Calculations on amorphous Zr77Ti16B7 with DFT (r2SCAN) (remark: a learned potential made the glass; some cells are partly ordered; this method failed its lab check) yield a total thermal conductivity (600 K) of 10.1 W/(m K).